Calculated properties

| formula | space group | system | method | remark | highest optical phonon frequency at Γ [cm^-1] |
|---|---|---|---|---|---|
| Rh2YB2C | #139 | at 5 gigapascals | PET-OMat-S (machine-learned potential) | without LO-TO splitting | 1289 |
| Hg2Cd3S4Se | #119 | - | Stillinger-Weber (force field) | without LO-TO splitting | 378 |
| Na2In2S3Te | C2 | - | PET-OMat-S (machine-learned potential) | without LO-TO splitting | 303 |
| InKCl3 | #148 | - | DFT-PBEsol | without LO-TO splitting | 253 |
| ScGaIn4N6 | #143 | - | SevenNet-l3i5+D3(BJ) (machine-learned potential) | without LO-TO splitting | 586 |
| Cd5BeS6 | #156 | - | SevenNet-l3i5 (machine-learned potential) | without LO-TO splitting | 574 |
| In2V3TiB2 | #156 | - | SevenNet-0 (machine-learned potential) | without LO-TO splitting | 635 |
| Cr4SiN3 | #194 | - | PET-OMat-S (machine-learned potential) | not the ground state; without LO-TO splitting | 572 |